Simulation summary

When wadeite-type HfK₂O₉Si₃ is calculated with HSE, the total magnetic moment per atom is 0.00 Bohr magnetons per atom. When N₆Ta₂Zr₃ (R3̄m) is calculated with r²SCAN, the total magnetic moment per atom is 0.00 Bohr magnetons per atom. When BBiTi (Cmcm) is calculated with r²SCAN, the total magnetic moment per atom is 0.00 Bohr magnetons per atom. We ran r²SCAN on AlCa₃ (Pm3̄m) and found that its total magnetic moment per atom is 0.20 Bohr magnetons per atom. When O₁₃Ti₈ (R3̄) is calculated with r2SCAN+U, the total magnetic moment per atom is 0.00 Bohr magnetons per atom. When Li2Ag2Zn2GeSiO8 (P1) is calculated with HSE, the total magnetic moment per atom is 0.00 Bohr magnetons per atom. When KNbSe₂ (P6̄m2) is calculated with r2SCAN+rVV10, the total magnetic moment per atom is 0.00 Bohr magnetons per atom. When KNaO₉Si₄ (R3) is calculated with r²SCAN, the total magnetic moment per atom is 0.00 Bohr magnetons per atom.